rhombohedral LaGaO3, -1% uniaxial strain along [0001] by PBEsol (remark: without LO-TO splitting) => highest-frequency Γ mode without LO–TO splitting 700 1/cm
BaTa2O6 in #55 by N12 (remark: without LO-TO splitting) => highest-frequency Γ mode without LO–TO splitting 842 1/cm
NiPt4Al5 in P4/mmm by PET-OMat-S (machine-learned potential) (remark: without LO-TO splitting) => highest-frequency Γ mode without LO–TO splitting 357 1/cm
LaPdGe2Si in #107 by AM05 (remark: without LO-TO splitting) => highest-frequency Γ mode without LO–TO splitting 353 1/cm
Cs4Sn3PbSb4 in P3m1 by SevenNet-0 (machine-learned potential) (remark: without LO-TO splitting) => highest-frequency Γ mode without LO–TO splitting 130 1/cm
NiPtAl2 in #123 by PBEsol (remark: without LO-TO splitting) => highest-frequency Γ mode without LO–TO splitting 343 1/cm
Zn2Hg4STe5 in #156 by PET-OMAD-S (machine-learned potential) (remark: without LO-TO splitting) => highest-frequency Γ mode without LO–TO splitting 294 1/cm
GeTe3 in P4/mmm by PBEsol (remark: without LO-TO splitting) => highest-frequency Γ mode without LO–TO splitting 169 1/cm
Hf3GeO8 in #47 by HSE06 (remark: doubtful: two programs disagree under PBEsol; without LO-TO splitting) => highest-frequency Γ mode without LO–TO splitting 864 1/cm
Cs2PbZn2Se4 in C2/m, on the lattice of Cs2PbZn2S4 by r2SCAN (remark: without LO-TO splitting) => highest-frequency Γ mode without LO–TO splitting 248 1/cm
Cu2Ga2SeTe3 in #5, -3.6% biaxial strain in the (001) plane, other dimensions held by PBEsol (remark: without LO-TO splitting) => highest-frequency Γ mode without LO–TO splitting 254 1/cm
TaRh3 in P63/mmc by PBEsol (remark: without LO-TO splitting) => highest-frequency Γ mode without LO–TO splitting 254 1/cm